Computed values

crystal  symmetry  method  m$_e$* [m_0]
SrCoIO6  P312  DFT (r2SCAN)  3.40
Nb2Te3O11  P21212  DFT (r2SCAN)  6.80
Mg1 O10 P2 V2  P1  r2SCAN+U  5.40
B2Cl4  Pbca  r2SCAN+rVV10  1.60
KBaPuO4  I4mm  DFT (r2SCAN)  8.40
La2 O7 Sb1 Tl1  Imma  DFT (r2SCAN)  0.41
C$_{16}$H$_6$S$_6$  C2/c  r2SCAN+rVV10  7.60
Cu1 F6 Rb1 Zn1  Imma  DFT (r2SCAN)  3.50
(NH4)2S2O8  P21/c  r2SCAN+rVV10  35.00
F6 Pd1 Tl2  P$\bar{3}$m1  DFT (r2SCAN)  5.20
F1 O2 Rb1 Se1  P2$_1$/m  DFT (r2SCAN)  1.30
Li1 S8 Tl3 Zr3  R$\bar{3}$m  DFT (r2SCAN)  0.87
Ag5 Cu1 F8  I$\bar{4}$  DFT (r2SCAN)  13.00
Cs4 Fe2 O5  C2/c  r2SCAN+U  1.40
Ag1 O8 Rb1 S2  C2/m  DFT (r2SCAN)  2.70
Ra2 Se2 Te1  I4/mmm  r2SCAN+rVV10  0.56